DFT results

## lanthanum orthotantalate (Cmc2_1, No. 36), carriers: electrons
HSE06 without spin-orbit coupling, at 300 K results
n-type DOS effective mass m_d* from non-SOC HSE06 bands: 1.85 m₀